Calculated properties

3C-SiC (F-43m), Be on the C site, q = +4, Be relaxed off-site to a vacancy–interstitial-like geometry, no electron–phonon scattering, defect density 1e20 cm⁻³; r²SCAN + T-matrix and Boltzmann transport (remark: this method missed its lab check on dopants that give free carriers; the defect's scattering is probably a little low; may not be converged in the phonon mesh); κ_L (300 K, boundary MFP 20 nm) 26.9 W/(m·K); κ_L (300 K, boundary MFP 100 nm) 54.5 W/(m·K); κ_L (300 K, boundary MFP 1000 nm) 96.6 W/(m·K)